Simulation summary

A Mn_Al center in AlN (charge +1, spin 3/2, about Cs symmetry, nucleus: Al with 4 N at 1.87 to 1.93 Å, 3.15 Å from the atom with the most spin, mean of 2 alike) was studied in PBEsol on HSE06 geometries (remark: the isotropic part lacks core polarization), where its ²⁷Al Fermi contact coupling A_iso equals 10.3 MHz and its b(²⁷Al) = (A_∥ − A_iso)/2 equals 1.00 MHz.
Within r2SCAN on HSE06 geometries, a Rh_Al center in alpha-Al2O3 (space group R-3c) (charge +2, spin 1, about C1 symmetry, nucleus: Al with 6 O at 1.81 to 2.03 Å, 2.88 Å from the atom with the most spin) (remark: the isotropic part lacks core polarization) is found to have a ²⁷Al Fermi contact coupling A_iso of 4.87 MHz and a b(²⁷Al) = (A_∥ − A_iso)/2 of 1.10 MHz.